Simulation summary

When the monoclinic La2 O6 Sc1 Ti1 (0 1 0) surface (space group P21/c) (thickness t = 11.3 Å) is calculated with r2SCAN+D3(BJ)-ATM, the E_vac − E_VBM is 2.87 eV.